Calculated properties

formula; symmetry; system; functional; result
LuTaN2O; Pmc2_1, no. 26; in the unit cell of LaTaN2O; DFT-HSE06; computed smallest valence-to-conduction band gap at the same k-point 2.982 eV
TaW2N3; P4/mmm, no. 123; -; MACE-MPA-0 (machine-learned potential); volume 12.1 Å³ per atom